With r2SCAN+rVV10, we obtain for LaNi in Cmcm a formation energy from the elements of -0.3 eV atom⁻¹. Experiment gives it a formation enthalpy of -49.6 kJ/mol (CrB type).